DFT results

* double perovskite Cs2BiCuCl6(211): r2SCAN+rVV10 surface formation energy 0.33 J/m²
* ordered Ba0.2Sr0.8O(101) [C2/m, monoclinic]: r2SCAN surface formation energy 0.55 J/m²
* HoRh3As2(101) [C2/m, monoclinic]: r2SCAN surface formation energy 1.52 J/m²
* Ag2InBO4(100) [I-4, tetragonal]: r2SCAN surface formation energy 1.10 J/m²
* ordered Mg2.5Zn0.5N2(021) [Pmmn, orthorhombic]: r2SCAN surface formation energy 0.95 J/m²
* Na2BeSnS4(121) [I-4, tetragonal]: r2SCAN surface formation energy 0.48 J/m²
* YCrO3(301) [Pnma, orthorhombic]: r2SCAN+U (remark: may be polar) surface formation energy 1.90 J/m²
* Ca6MgAg2(110) [Immm, orthorhombic]: r2SCAN (remark: perhaps lowered by a distortion) surface formation energy 0.61 J/m²